DFT results

Formula	Functional	Remark	Grain boundary energy per unit area [J/m²]
(1 1 2̄ 10) symmetric tilt boundary about the [11̄00] axis in hexagonal close-packed Ru	PBEsol	the same calculation in r2SCAN missed its lab check	2.247
the Σ67 (337)[1-10] symmetric tilt grain boundary in rock-salt TiC	PBEsol	not checked against measurements	1.988